Crystal  Symmetry  System  Method  Remark  ΔEf [eV]
Co₂PtCu₅  Cmmm, no. 65  neutral interstitial carbon (Cᵢ), supercell size: 32 atoms, reference: pure elements  MACE-MPA-0 (machine-learned potential)  -  0.88
NiAl₁₂  Im-3, no. 204  neutral nickel-site vacancy (VNi), Ni-rich environment, 52 atoms per supercell  DFT (PBEsol)  -  1.96
Hf2TaSe3Te3  P3m1  neutral Te interstitial, 36-atom cell, from the pure elements  PET-OMat-S (machine-learned potential)  doubtful: it includes the strain energy of another functional's geometry  1.98
Cu₂ZnO₄  R3m, no. 160  neutral copper-site vacancy (VCu) (6-fold site), supercell size: 28 atoms, reference: pure elements  DFT-LDA  doubtful: it includes the strain energy of another functional's geometry  4.44
Mn₄CrO₈  C2/m, no. 12  neutral manganese interstitial (Mnᵢ), supercell size: 26 atoms, reference: pure elements  DFT (r2SCAN)  not the ground state; doubtful  -2.75
Mg3Y3PdCuAl  P3  neutral Pd-on-Y antisite, 27-atom cell, from the pure elements  hybrid DFT (HSE06)  doubtful: it includes the strain energy of another functional's geometry  0.54
Cs2SrMgBi2  P-4m2  neutral Sr vacancy, 24-atom cell, from the pure elements  hybrid DFT (HSE06)  doubtful: it includes the strain energy of another functional's geometry  3.56
Ga₅AlP₂As₄  Pmm2, no. 25  neutral aluminum on the gallium site (AlGa) (site 4 of 5), supercell size: 24 atoms, reference: pure elements  r²SCAN+D3(BJ)-ATM  -  -0.37